Simulation summary

C22H24S2 (P-1), external pressure of 1.5 GPa by DFT (LDA) (remark: doubtful) → hole mass (harmonic mean over directions) 2.562 m_e
Ta7Ge (Pm-3) by hybrid DFT (HSE06) → Poisson's ratio (Hill average) 0.280, longitudinal speed of sound in a polycrystal 4.661 km/s, transverse speed of sound in a polycrystal 2.579 km/s, elastic Debye temperature 327.5 K